Computed values

Crystal & Symmetry & System & Functional & Electron work function [eV] \\
\hline
gold indium tin antimonide AuIn$_2$Sn$_2$Sb & R$\bar{3}$m & (11$\bar{2}$0) slab, t$_{film}$ = 8.1 Å & WC & 4.3 \\